Task: estimate the HISS + transition-state theory with a kT/h prefactor result for a Ge dangling bond (backed by two Ge and one O) near the interface of SiO2 on Ge(001) (0.6 Å into the Ge from interface 1, total charge +1, reaction: Ge-H → bare Ge + H in a nearby bond) (remark: one path at one site in one model; a carrier stays in the bands, so the reacting atoms have another charge; not checked against measurements).
Answer: log10 of the zero-point-corrected forward rate per second (at 125 °C) -13.3, log10 of the zero-point-corrected forward rate per second (at 400 °C) -2.4, log10 of the zero-point-corrected reverse rate per second (at 125 °C) 5.7 and log10 of the zero-point-corrected reverse rate per second (at 400 °C) 8.9